Relaxed structures from a DFT study of the reaction Ta(CH3)3Cl2* + H* → Ta(CH3)2Cl2* + CH4* on Al-terminated Al3Ta(110) precovered with 17.2 H per nm²

They can include metastable forms and reference structures, such as a clean host or a free molecule. Learned potentials proposed many of the starting structures, and made any amorphous part.

A slab (Al66H24Ta18), relaxed in rev-vdW-DF2 with the first 48 atoms held:
108
Lattice="10.8783 0 0 -2.7196 12.8247 0 0 0 27.5" pbc="T T F"
Al 1.36 2.138 6
Al 4.079 2.138 6
Al 6.799 2.138 6
Al 9.518 2.138 6
Al -1.36 6.412 6
Al 1.36 6.412 6
Al 4.079 6.412 6
Al 6.799 6.412 6
Al -1.36 10.687 6
Al 1.36 10.687 6
Al 4.079 10.687 6
Al 6.799 10.687 6
Al 0 0 7.36
Ta 2.72 0 7.36
Al 5.439 0 7.36
Ta 8.159 0 7.36
Ta 0 4.275 7.36
Al 2.72 4.275 7.36
Ta 5.439 4.275 7.36
Al 8.159 4.275 7.36
Al 0 8.55 7.36
Ta 2.72 8.55 7.36
Al 5.439 8.55 7.36
Ta 8.159 8.55 7.36
Al 1.36 2.138 8.72
Al 4.079 2.138 8.72
Al 6.799 2.138 8.72
Al 9.518 2.138 8.72
Al -1.36 6.412 8.72
Al 1.36 6.412 8.72
Al 4.079 6.412 8.72
Al 6.799 6.412 8.72
Al -1.36 10.687 8.72
Al 1.36 10.687 8.72
Al 4.079 10.687 8.72
Al 6.799 10.687 8.72
Ta 0 0 10.079
Al 2.72 0 10.079
Ta 5.439 0 10.079
Al 8.159 0 10.079
Al 0 4.275 10.079
Ta 2.72 4.275 10.079
Al 5.439 4.275 10.079
Ta 8.159 4.275 10.079
Ta 0 8.55 10.079
Al 2.72 8.55 10.079
Ta 5.439 8.55 10.079
Al 8.159 8.55 10.079
Al 1.354 2.138 11.446
Al 4.063 2.143 11.427
Al 6.837 2.13 11.437
Al -1.325 6.422 11.432
Al 6.809 6.407 11.421
Al 1.464 10.644 11.406
Al -1.391 10.671 11.399
Al 6.801 10.699 11.439
Al 9.536 2.14 11.459
Al 1.395 6.414 11.455
Al 4.097 6.4 11.491
Al 4.118 10.715 11.46
H 0.101 11.017 12.612
Ta 2.737 -0.001 12.787
Al 2.789 4.215 12.821
Ta 0.063 4.303 12.806
Ta 5.533 4.251 12.801
Al 8.262 4.284 12.84
Al 0.043 8.48 12.818
Al 5.529 8.485 12.805
Ta 2.804 8.577 12.84
Ta 8.213 8.569 12.841
Al -2.683 12.822 12.838
Ta 5.48 12.823 12.832
Al 5.478 0.228 12.905
H 6.861 5.404 13.367
H 7.782 6.955 13.534
H 6.879 3.422 13.902
H 1.424 12.108 13.868
H 4.145 9.05 14.063
Al 1.556 2.166 14.18
Al 4.239 2.24 14.162
Al 9.761 2.201 14.173
Al -1.089 6.335 14.242
Al 4.412 6.273 14.214
Al 1.612 6.416 14.182
Al 6.823 10.76 14.177
Al 4.086 10.9 14.249
Al -1.28 10.702 14.276
H 2.363 0.478 14.505
Al 1.369 10.324 14.49
Al 7.051 1.702 14.626
H -0.055 4.22 14.625
H 5.141 4.625 14.564
H 2.288 8.213 14.573
H 8.611 8.843 14.611
H 8.142 0.038 14.671
H 0.298 1.691 15.257
H 3.008 2.558 15.323
H 3.066 5.963 15.264
H 0.374 6.834 15.33
H 5.723 6.884 15.273
Al 7.346 7.61 15.263
H 5.473 10.294 15.267
H 8.178 11.111 15.309
H 8.662 2.537 15.361
H 2.755 11.052 15.439
H 8.66 6.322 15.553
H 6.513 1.713 16.129
H 7.328 8.283 16.706
